Computed values

- tetragonal LiInTe2 in I4/mcm: GGA-PBEsol density 5.579 g/cm³, mean distance to the nearest neighbour 2.960 Å, lattice constant a 7.992 Å, lattice constant c 7.027 Å, mean distance from Li to its 10 nearest neighbours 3.411 Å; vs lab value: LiInTe2 (tetragonal, I-42d): density 4.87 g/cm³
- YbBiSb in Amm2, Ge substituting for Sb (next to 4 Bi, 2 Sb and 6 Yb), 1 in 12: GGA-PBE substitution energy 0.37 eV
- BiSbI6, sheet: r2SCAN meta-GGA (remark: doubtful: the cell and its end members may not have kept one structure) energy of mixing from BiI3 and SbI3 as such sheets 0.484 meV/atom
- trigonal LiNiSSe(11-20) slab in P3m1, 6.9 Å thick: PBE+rVV10L (remark: doubtful: it includes the strain energy of another functional's geometry) surface energy 0.70 J/m2
- 2H-CuGaO2 in P63/mmc, neutral Ga-on-Cu antisite, 32-atom cell, from the pure elements: SevenNet-l3i5 (machine-learned potential) defect formation energy -0.38 eV
- sulvanite Cu3VS4 in P-43m: GGA-PBEsol energy of formation -0.63 eV/atom
- monoclinic Na8Ti3SnO12 in C2: GGA-PBEsol mean electron mass 0.99 m_e
- SnGe in P63mc, (10-10) surface, 3.7 Å film, hydrogen-capped: DFT-LDA ionization energy 4.94 eV